GeK<sub>2</sub>Se<sub>3</sub> in P-1, #2
functional: HSE06
calculated band gap: 2.66 eV

Lu<sub>7</sub>O<sub>32</sub>ScTa<sub>8</sub> in C2, #5
functional: r2SCANh
formation energy from the elements: -3.54 eV per atom